Q: What does HSE06 give for B on N's site in h-BN [P63/mmc] (remark: B_N(+1) may not be converged)?
A: The ε(0/+) − E_v is 0.59 eV and the E_c − ε(0/+) is 4.96 eV.

Q: What does HSE06 give for nitrogen on the selenium site in tetragonal BeHgSe2 [No. 122]?
A: The ε(-/+) − E_v is 0.33 eV and the E_c − ε(-/+) is 1.53 eV.

Q: What does HSE06 give for Mg on Al's site next to Ti on Al's site in α-Al2O3 [R-3c]?
A: The ε(0/+) − E_v is 0.32 eV, the E_c − ε(0/+) is 7.79 eV, the ε(-/0) − E_v is 4.54 eV, the E_c − ε(-/0) is 3.57 eV, the ε(2-/-) − E_v is 6.81 eV and the E_c − ε(2-/-) is 1.30 eV.

Task: estimate the HSE06 result for hydrogen at an interstitial site in monoclinic GaTe [No. 12].
Answer: ε(-/+) − E_v 0.96 eV and E_c − ε(-/+) 0.72 eV

Task: estimate the HSE06 result for the complex formed by oxygen at an interstitial site and a missing silicon atom in beta-Si3N4 (remark: v_Si–O_i(-4) may not be converged; the host may rearrange around v_Si–O_i(-5); v_Si–O_i(-5) may not be converged; v_Si–O_i can rearrange into a lower defect).
Answer: ε(5-/4-) − E_v 4.12 eV and E_c − ε(5-/4-) 1.66 eV

Q: What does HSE06 give for magnesium on the copper site in trigonal CuYTe2 [No. 156]?
A: The ε(0/+) − E_v is 1.10 eV and the E_c − ε(0/+) is 0.03 eV.

Q: What does r2SCAN+rVV10 with HSE06 band edges give for Cl on Se's site in AgBi2Se3Cl [P21/m] (site 2e at 0.2 0.25 0.66)?
A: The ε(0/+) − E_v is 1.10 eV and the E_c − ε(0/+) is 0.00 eV.

Q: What does r2SCAN with HSE06 band edges give for a missing oxygen atom in orthorhombic Ti3O3N2 [No. 63] (crystallographic site 8f, atomic coordinates (0, 0.04, 0.12)) (remark: further charges may be stable)?
A: The ε(+/2+) − E_v is 2.69 eV, the E_c − ε(+/2+) is 0.04 eV, the ε(0/+) − E_v is 2.72 eV and the E_c − ε(0/+) is 0.01 eV.